DFT results

We ran r2SCAN meta-GGA on the (100) tetragonal In2Ga2AlSb5 surface in I-4m2, tetragonal (6.7 Å slab) and found that its CBM depth below vacuum is 4.6 eV.
When the (001) surface of AlSb in P42/mnm (10.9 Å film) is calculated with HSE06 hybrid DFT, the CBM depth below vacuum is 4.0 eV. Experimentally, AlSb (zincblende, F-43m) has an electron affinity of 3.65 eV.
We ran r2SCAN meta-GGA on the (110) monoclinic Fe2Nb2O7 surface in C2/m, monoclinic (10.0 Å slab) and found that its CBM depth below vacuum is 4.2 eV.
We ran r2SCAN meta-GGA on a 2D sheet of trigonal Li2H6PtO6 in P-3, trigonal (layer number N = 1) and found that its CBM depth below vacuum is 1.4 eV.
We ran PBE0@PBE on a 2D sheet of hexagonal SnSSe in P63mc, hexagonal (layer number N = 1) (remark: doubtful) and found that its CBM depth below vacuum is 4.8 eV.
When a sheet of H3OBr in R3m (3 layers) is calculated with HSEsol (remark: doubtful), the CBM depth below vacuum is 3.3 eV.
When a sheet of PdSeO3 in C2/m (3 layers) is calculated with HSE06 hybrid DFT, the CBM depth below vacuum is 4.0 eV.
When the (100) surface of Y2Ge3N4O3 in P-421m (7.8 Å film) is calculated with DFT (PBEsol), the CBM depth below vacuum is 3.9 eV.
When the (010) surface of Sr2ZnPBi in P21/m (8.9 Å film) is calculated with HISS+SOC, the CBM depth below vacuum is 3.0 eV.
When the (010) monoclinic Na2HOBr surface in P21/m, monoclinic (3.7 Å slab) is calculated with r2SCAN+D4 (remark: doubtful: this method may have relaxed the cell to another structure than the given one), the CBM depth below vacuum is 1.8 eV.
We ran SOGGA on the (100) tetragonal NaMg2AlSe4 surface in I-42m, tetragonal (15.7 Å slab) and found that its CBM depth below vacuum is 4.0 eV.
When a neutral vacant Te site (6-fold site) in a sheet of Te2Se (cell size N_atoms = 48) is calculated with DFT (PBEsol) (remark: doubtful), the CBM depth below vacuum is 4.8 eV.
We ran vdW-DF2 on the (11-20) surface of PbSnTe2 in R3m (4.4 Å film) and found that its CBM depth below vacuum is 4.3 eV.
We ran HSE06 hybrid DFT on the (001) monoclinic CaBi2O4 surface in C2/m, monoclinic (6.1 Å slab) and found that its CBM depth below vacuum is 2.8 eV.
We ran HSE06 hybrid DFT on the (001) monoclinic ZrSi2O6 surface in C2/c, monoclinic (7.6 Å slab) and found that its CBM depth below vacuum is 2.4 eV.
When a 2D sheet of monoclinic Sb2Te5 in C2/m, monoclinic (layer number N = 1) is calculated with DFT-LDA, the CBM depth below vacuum is 4.6 eV.
We ran WC on Te substituting for Se (site 1 of 2) in a sheet of Ge4SSe3 (16.7% Te) and found that its CBM depth below vacuum is 3.4 eV.
We ran DFT (PBEsol) on the (010) monoclinic Ge6SiC surface in Cm, monoclinic (7.5 Å slab) and found that its CBM depth below vacuum is 4.6 eV.
When the (100) orthorhombic Cu2SiS3 surface in Cmc21, orthorhombic (16.2 Å slab) is calculated with mBEEF, the CBM depth below vacuum is 3.5 eV.
When a 2D sheet of monoclinic HgPtCl6 in C2/m, monoclinic (layer number N = 1) is calculated with DFT-LDA, the CBM depth below vacuum is 5.6 eV.
When the (11-20) rhombohedral MgCdHg2Te4 surface in R3m, rhombohedral (4.6 Å slab) is calculated with HSE12, the CBM depth below vacuum is 3.2 eV.
We ran DFT-LDA on the (11-20) rhombohedral Cd2Zn3S2Se3 surface in R3m, rhombohedral (6.0 Å slab) and found that its CBM depth below vacuum is 4.2 eV.
We ran HISS on the (001) monoclinic KTcO3 surface in P21/m, monoclinic (6.5 Å slab) and found that its CBM depth below vacuum is 1.9 eV.
We ran DFT-LDA on the (010) monoclinic Mg3ZnO4 surface in Cm, monoclinic (4.9 Å slab) and found that its CBM depth below vacuum is 3.4 eV.
When the (10-10) trigonal Ba3Se2Po surface in P-3m1, trigonal (12.3 Å slab) is calculated with HSE06 hybrid DFT, the CBM depth below vacuum is 2.5 eV.
We ran HSE06 hybrid DFT on the (001) orthorhombic Ca3CrN3 surface in Cmcm, orthorhombic (12.5 Å slab) and found that its CBM depth below vacuum is 2.3 eV.
We ran GAM on the (010) surface of RbAu2PSe4 in I222 (4.0 Å film) and found that its CBM depth below vacuum is 3.1 eV.
We ran r2SCAN+D3(BJ)-ATM on the (001) monoclinic Ca3Ag2F8 surface in P2/m, monoclinic (9.6 Å slab) and found that its CBM depth below vacuum is 3.4 eV.
We ran DFT-LDA on the (11-20) rhombohedral InAlAsSb surface in R3m, rhombohedral (10.8 Å slab) and found that its CBM depth below vacuum is 4.3 eV.
When the (100) surface of BeCd3S4 in I-42m (14.0 Å film) is calculated with r2SCAN meta-GGA, the CBM depth below vacuum is 5.3 eV.
We ran HISS on a 2D sheet of monoclinic niobium oxide dibromide (NbOBr2) in C2, monoclinic (layer number N = 1) and found that its CBM depth below vacuum is 4.4 eV.
When the (10-10) surface of MgAgCl3 in P-31m (5.7 Å film) is calculated with HSE06 hybrid DFT, the CBM depth below vacuum is 3.5 eV.